Calculated properties

When Ba2AuTlO4 (P4/mmm) (on the lattice of Ba2AuInO4) is calculated with rMGGAC, the median optical excitation energy is 6.821 eV.
When AlMg2NbO6 (Fm-3m) is calculated with evGW0@r2SCAN, the median optical excitation energy is 9.228 eV.